Calculated properties

gas-phase ligand exchange between Ti(CH$_{3}$)Cl$_{3}$ and BCl$_{3}$ to form TiCl$_{4}$ and BCl$_{2}$CH$_{3}$; ωB97X-D3(BJ); d(Ti-C) for the reacting bond of reactant 1 2.01 Å; MBO(Ti–C) for the reacting bond in the first reactant 1.20; Hirshfeld charge of Ti in the first reactant 0.45 e; internuclear distance of the reacting B–Cl bond in the second reactant 1.74 Å; Mayer bond order (MBO) of the reactive B–Cl bond in the second reactant 1.33; Hirshfeld charge of the boron atom in the second reactant 0.16 e
gas-phase ligand exchange Ti(CH3)2Cp2 + Zn(C2H5)2 → Ti(C2H5)(CH3)Cp2 + Zn(C2H5)(CH3); ωB97X-D3(BJ); d(Ti-C) for the reacting bond of reactant 1 2.14 Å; MBO(Ti–C) for the reacting bond in the first reactant 1.11; Hirshfeld charge of Ti in the first reactant 0.34 e; internuclear distance of the reacting Zn–C bond in the second reactant 1.96 Å; Mayer bond order (MBO) of the reactive Zn–C bond in the second reactant 0.97; Hirshfeld charge of the zinc atom in the second reactant 0.48 e